First-principles data

Q: What does RPBE//rev-vdW-DF2 give for the reaction Mo(N(CH3)2)* → Mo* + N(CH3)2* on Mo(110) precovered with 10.7 O per nm² (slab area 1.12 × 10⁻¹⁴ cm² per cell) (remark: the layer has a lower arrangement that the search missed; the barrier may be too high, as the path starts above the reactants' lowest state; the layer rearranges into a higher form than its reference, and a lower one may exist)?
A: The reverse activation barrier from the separately adsorbed products is 1.40 eV and the change in transition-state energy from the clean surface, with both energies relative to the gas is 1.76 eV.